Computed values

formula  case  theory  remark  ¹¹⁵In Fermi contact hyperfine coupling [MHz]  smallest-magnitude principal value of the ¹¹⁵In hyperfine tensor [MHz]  middle eigenvalue of the In-115 hyperfine matrix (ordered by magnitude) [MHz]  largest-magnitude principal value of the ¹¹⁵In hyperfine tensor [MHz]
amorphous InGaZnO4 of low density (5.53 g/cm³)  In atom (neighbours O at 2.07, 2.13, 2.14, 2.24 and 2.27 Å; nearest metal Ga at 3.02 Å; 7.21 Å from the defect) at an O vacancy holding one H (charge 0; as H on metal; the missing O was bonded to 1 In and 2 Ga; nearest metals Ga at 1.7 Å, In at 2.3 Å, Ga at 2.5 Å, Ga at 3.5 Å and Zn at 3.6 Å)  LAK on r²SCAN geometries  not checked against measurements; a learned potential made the glass; it may ionize in a larger cell; the isotropic part lacks core polarization; this form is never the stable one in HSE06  132  130  131  134